Calculated properties

1. single Cu adatom at a close-packed step on Cu(100) with Ge in every other edge site: RPBE (remark: the added element's arrangement is assumed) energy at the step's foot relative to the terrace -0.221 eV